Cu₂PbCl₆ (R3) was studied in r2SCAN+rVV10, where its density of states within about 0.2 eV of the Fermi level equals 0.522 states/eV per atom. Within LDA, SrLaYAg (P4mm) is found to have a density of states within about 0.2 eV of the Fermi level of 1.086 states/eV per atom and a mean Fermi velocity of 2.860 10⁵ m/s. Within PBEsol, Pd₂CuSn₂ (P-3m1) is found to have a density of states within about 0.2 eV of the Fermi level of 0.288 states/eV per atom, a shear modulus (Hill average) of 33.21 GPa, a Young's modulus (Hill average) of 90.97 GPa, an elastic constant C11 of 153.2 GPa, an elastic constant C12 of 104.0 GPa and an elastic constant C13 of 82.58 GPa. Within LDA, Ba₂ZrTaO₆ (Fm-3m) is found to have a density of states within about 0.2 eV of the Fermi level of 0.182 states/eV per atom. ZnGeAs₂ (R3m) was studied in PBEsol+D3(BJ), where its density of states within about 0.2 eV of the Fermi level equals 0.149 states/eV per atom. AlP (I4/m) (under 1 GPa) was studied in SOGGA, where its density of states within about 0.2 eV of the Fermi level equals 0.325 states/eV per atom. Within PBEsol, TiTaNi₂Al₄ (Pmm2) (uniaxially strained by -3% along [001], zero transverse strain) is found to have a density of states within about 0.2 eV of the Fermi level of 0.699 states/eV per atom, an energy relative to the unstrained cell of 10.31 meV/atom and a uniaxial stress, positive in tension of -8.105 GPa. Within SCAN, Heusler MnCo₂Si is found to have a density of states within about 0.2 eV of the Fermi level of 0.280 states/eV per atom, a mean Fermi velocity of 5.582 10⁵ m/s, a spin polarisation near the Fermi level of 99.54 % and a largest spin moment on one atom of 3.122 μB. Experimentally, MnCo2Si (Fm-3m) has an ordered moment of 3.57 μB (Heusler, for Mn). V₂PdN (R-3m) was studied in HSE12+SOC, where its density of states within about 0.2 eV of the Fermi level equals 0.552 states/eV per atom and its mean Fermi velocity equals 4.941 10⁵ m/s. Within r2SCAN, Cd₂OTe (P3m1) (under 1 GPa) is found to have a density of states within about 0.2 eV of the Fermi level of 0.213 states/eV per atom and a mean Fermi velocity of 4.104 10⁵ m/s. Within PBEsol, VWIrPt (Pmmm) is found to have a density of states within about 0.2 eV of the Fermi level of 0.530 states/eV per atom, a mean Fermi velocity of 5.700 10⁵ m/s, a shear modulus (Hill average) of 182.0 GPa, a Young's modulus (Hill average) of 458.8 GPa, a Drude plasma energy (mean over directions) of 6.145 eV and a resistivity times mean free path, ρλ (mean over directions) of 8.595 10⁻¹⁶ Ω m². Within r2SCAN, HfCu2 (P6/mmm) (+2.25% biaxial strain in the (0001) plane, other dimensions held) is found to have a density of states within about 0.2 eV of the Fermi level of 0.473 states/eV per atom, a mean Fermi velocity of 4.576 10⁵ m/s and a mean in-plane stress, positive in tension of 7.316 GPa.